formula, symmetry, theory, result
Pb2Zn2SSe3, R3m, r2SCAN meta-GGA, formation energy -0.62 eV/atom
BaMnS2O8, R-3, DFT (PBEsol), V/N 12.9 Å3/atom
hexagonal ZrTe (zirconium telluride), #186, vdW-DF-cx, formation energy -0.33 eV/atom
orthorhombic CdHgS2 (cadmium mercury sulfide), #33, mTASK, m_e* 0.16 m₀